{"compound": "pristine amorphous HfO2", "system": "reaction Hf(NMe2)4 → Hf(NMe2)3* + NMe2* (Hf(NMe2)4 = tetrakis(dimethylamido)hafnium) at a full inhibitor layer of aniline (bound by aniline → C6H6N* + H*; 1.7 per nm²), less one molecule per cell,, in-plane cell area 1.19 nm²", "method": "rev-vdW-DF2//r²SCAN+rVV10", "remark": "not checked against measurements; one patch of a glass that a learned potential made; other bonds change too; the reference layer relaxed to a lower form", "ΔE_rxn (separated reactants → adsorbed products) [eV]": -3.49}
{"compound": "bare TiN(100) surface", "system": "reaction C2H5S* + H2 → EtSH + H* at a full inhibitor layer of ethanethiol (bound by EtSH → C2H5S* + ½ H2; 5.0 per nm²), in-plane cell area 1.78 nm²", "method": "r²SCAN+rVV10", "remark": "this method missed its lab check on layers' densities and losses; from a constrained structure, not a true saddle", "activation barrier from the adsorbed state [eV]": 0.85, "energy of the transition state with respect to the separated reactants [eV]": 0.75}